Computed values

Y2Rh3Ir3B4 (P2/m)
functional: r2SCAN
V/N: 13.2 Å³/atom

Ti2Rh3Zn (P-3m1)
functional: r2SCAN
imaginary part of the interband dielectric function at 0.5 eV: 48
imaginary part of the interband dielectric function at 0.75 eV: 28
imaginary part of the interband dielectric function at 1 eV: 27
imaginary part of the interband dielectric function at 1.25 eV: 26
imaginary part of the interband dielectric function at 1.5 eV: 27
imaginary part of the interband dielectric function at 2 eV: 19